rev-vdW-DF2 predicts that a 2D form of litharge (PbO) (5 layers) has a mean distance to the closest neighbouring atom of 2.339 Å, a vertical distance between the top and bottom atoms of 23.07 Å and a mean spacing of neighbouring layers of 5.166 Å.

LDA gives the (010) face of Pd₂GeSi (space group Pmc2₁) (12.6 Å film) (remark: doubtful) a near-Fermi-level density of states (DOS, window half-width ≈ 0.2 eV) of 0.378 states/eV per atom.

r2SCAN predicts that a (110) film of Hf2Au (about 9 Å thick) has an E_vac − E_F of 4.00 eV.

PBEsol predicts that the point defect Si_C (q = 0) (4-fold site) in WSiC₂ (space group P6₃mc) (32-atom cell, from the pure elements) has an E_form of 1.13 eV.

PBEsol gives the point defect Au_Ag (3-fold site) in Ag₅Pb₂O₆ (space group P3̄1m) (1 in 10) a substitution energy of 0.82 eV.

PBE gives the (112̄0) face of Hg₂SeTe (space group P3m1) (9.1 Å film) a surface energy per unit area of 0.06 J/m².

PBE+D3(BJ) predicts that ZrAsBr (space group P3m1) has a static relative permittivity of 23.3.

PBE+D2 gives the point defect In_Mo in MoOSe (space group P2₁3) (25% In) a near-Fermi-level density of states (DOS, window half-width ≈ 0.4 eV) of 0.643 states/eV per atom.

LDA gives MnCrGe₂ (space group Fm3̄m) a V/N of 12.2 Å³ per atom.

PBE predicts that Ti₄CrWN₆ (space group C2/m) has a magnetization M of 0.18 Bohr magnetons per atom.

HSE06 gives the point defect W_Nb in rhombohedral KNbO₃ (25% W) (remark: doubtful) a net spin magnetization integrated over the cell of 0.500 μB and a maximum local spin moment of 0.169 μB.

PBEsol gives the (112̄0) face of Al₂B₃As₅ (space group R3m) (5.4 Å film) an ionisation energy of 4.60 eV.

PBEsol gives a (001)-cut slab of WMo₂Si₆ (about 10 Å thick ({100} on the underlying tetragonal axes), with Ta for the outermost Mo) a near-Fermi-level density of states (DOS, window half-width ≈ 0.2 eV) of 0.434 states/eV per atom.

PBEsol+D3(BJ) predicts that the (110) face of BaCa (space group Pm3̄m) (19.6 Å film) has an E_vac − E_F of 2.47 eV.

PBEsol predicts that MgZnSn₂O₆ (space group R3) has a V/N of 11.4 Å³ per atom.

PBEsol gives the (001) face of PtCu₂Al₂ (space group C2/m) (8.9 Å film) a near-Fermi-level density of states (DOS, window half-width ≈ 0.2 eV) of 0.323 states/eV per atom.